Task: estimate the PET-OMat-S (machine-learned potential) result for CrNbO4 (Pmn2_1).
Answer: volume 12.6 A^3/atom